Computed values

the reaction SiO* → O* + Si* on Ru(0001) by harmonic transition-state theory on rev-vdW-DF2 (remark: this method missed its lab check on barriers) → log₁₀ of the forward rate constant k_f (s⁻¹) at 200 °C 6.9, log₁₀ of the forward rate constant k_f (s⁻¹) at 300 °C 7.9, log₁₀ of the forward rate constant k_f (s⁻¹) at 400 °C 8.6, 300 °C reverse rate constant per site at unit coverages, log10(k/s⁻¹) 4.8, log10 of the fraction of gas-phase collisions with the surface that lead to reaction at 300 °C 0.0
*CH3C(CH2)N + *O → *CH3C(CH)N + *OH on Mo(321) by harmonic transition-state theory on r2SCAN+rVV10//rev-vdW-DF2 (remark: the same calculation in rev-vdW-DF2 missed its lab check on barriers) → log10 of the forward rate constant in site⁻¹ s⁻¹ at 200 °C and unit coverages 1.4, log10 of the forward rate constant in site⁻¹ s⁻¹ at 300 °C and unit coverages 3.6, log10 of the forward rate constant in site⁻¹ s⁻¹ at 400 °C and unit coverages 5.2, 300 °C reverse rate constant per site at unit coverages, log10(k/s⁻¹) 4.9